Simulation summary

Compound, Symmetry, Case, Theory, Result
ordered Sn0.125Si0.875C, "P3m1, No. 156", -, PBE, electron effective mass m* 0.39 m₀
BiSbS3, "Immm, No. 71", under an applied pressure of 4 GPa, r2SCAN, computed electronic band gap 0.00 eV
ordered Sc0.8Al0.1In0.1N, "R-3m, No. 166", -, PET-OMAD-S (machine-learned potential), heat of formation -1.77 eV atom⁻¹
Fe3Co2Ni, "P4/mmm, No. 123", -, EAM (force field), mean atomic volume 11.4 Å^3/atom